First-principles data

Task: estimate the rev-vdW-DF2//r2SCAN+rVV10 result for hexane adsorbed on hydroxylated α-Al2O3(0001), with 15.3 bridging OH per nm² (coverage 0.73 per nm², intact) (remark: not checked against measurements).
Answer: E<sub>slab</sub>+ads − E<sub>slab</sub> − E<sub>ads</sub>,free -0.53 eV

Q: What does PBEsol give for an anatase TiO<sub>2</sub> supercell of 16 formula units containing 1 substitutional Mg (Ti site) and 1 interstitial Mg (lowest arrangement found, stress-free, space group Pmm2, the ideal anatase cell's axes a ≤ b) (remark: not checked against measurements)?
A: The unit-cell dimension a is 3.804 Å, the cell length b is 3.832 Å, the lattice parameter c is 9.452 Å and the cell volume divided by the number of formula units is 34.45 Å3.

Task: estimate the B2GP-PLYP-D3(BJ)//ωB97X-D3(BJ) result for gaseous Ru(NH2)⁻ (triplet, anion of: amidoruthenium) (remark: a ground state's spin is unsure).
Answer: quintet–triplet electronic energy gap (E<sub>Q</sub> − E<sub>T</sub>) -0.04 eV

Task: estimate the HSE06 on r2SCAN+rVV10 geometries result for an unsupported 6-cation-layer (001) slab cleaved from ferroelectric o-HfO<sub>2</sub> (Pca21) (polar axis c, 1×2 cell, with 1 × (F⁻ added on the positive face and O replaced by F on the negative face) per 52 Å² cell) (remark: not checked against measurements; includes the effect of the field from its faces' net charge).
Answer: slab excess energy over the bulk crystal and isolated HF and H<sub>2</sub>O at 0 K, divided by the combined area of both faces 1.429 J m⁻² and relative energy (references: monoclinic P21/c bulk, free HF and free H<sub>2</sub>O, 0 K) 461.9 meV per cation

Task: estimate the r2SCAN+rVV10 result for Mn2 cluster adsorbed on the bare (100) surface of distorted cubic TaN (lowest form found, unreacted with the surface) (remark: this method missed its lab check; rests on an intact structure that is metastable against reacting with the surface; the slab's magnetism may be an artefact; a soft, vacancy-free slab, unlike the real crystal).
Answer: cluster binding energy per atom vs. separated adatoms on the surface (positive = bound) 0.45 eV, E_(N−1) + E<sub>1</sub> − E<sub>N</sub> (adsorbed clusters and isolated adatom) 0.91 eV and energy released per atom on forming the adsorbed cluster from free gas-phase atoms (positive if exothermic) 2.57 eV

Q: What does PBE0-D3(BJ) give for the gas-phase reaction Ti(SiMe3)(NMe2)3 → Ti(NMe2)3 + SiMe3?
A: The Ti-Si bond length to the leaving ligand in the reactant is 2.604 Å, the total Wiberg-Mayer bond order to the dissociating ligand is 0.77, the relaxed force constant of the dissociating bond is 105 N/m, the atoms-in-molecules (AIM) charge on the leaving ligand in the reactant is -0.38 e and the electronic dissociation energy to unrelaxed fragments is 248 kJ mol⁻¹.

Task: estimate the r2SCAN+rVV10 result for the reaction MoOCl4 → MoOCl3* + Cl* at a full inhibitor layer of pyridine (bound by pyridine → C5H4N* + ½ H2; 4.6 per nm²) on clean (110) facet of Mo (1.54 nm² cell) (remark: not checked against measurements).
Answer: reaction energy to the adsorbed products, relative to the separated reactants -2.59 eV

Q: What does PBEsol on HSE06 geometries give for chromium on the gallium site (Cr<sub>Ga</sub>) in β-Ga<sub>2</sub>O<sub>3</sub> in #12 (charge +2, spin 1/2, on the Ga site with 4 O at a mean 1.84 Å, about Cs symmetry, nucleus: Ga with 6 O at 1.90 to 2.14 Å, 3.33 Å from the atom with the most spin) (remark: the isotropic part lacks core polarization)?
A: The Fermi contact term for ⁶⁹Ga is 18.0 MHz and the b(⁶⁹Ga) (axial hf term, A∥ = a + 2b) is 1.24 MHz.